Formula & Space group & Case & Functional & Lattice thermal conductivity within one 100 nm grain (a) [W/(m K)] & Lattice thermal conductivity within one 100 nm grain (b) [W/(m K)] & Lattice thermal conductivity within one 100 nm grain (c) [W/(m K)] \\
\hline
Dy$_2$O$_2$S (dysprosium oxysulfide) & #164 & at 300 K & r²SCAN & 11 & 11 & 5.1 \\
intermetallic Zr$_3$Ni$_4$Bi$_4$ & #121 & at 300 K & r²SCAN & 3.4 & 3.4 & 3.2 \\
MgMo2O5 & Cmcm & at 600 K & r2SCAN+U & 3.2 & 2.4 & 2.7 \\
CaBi2HfO6 & R3 & at 300 K & r²SCAN & 1.6 & 1.6 & 1.5 \\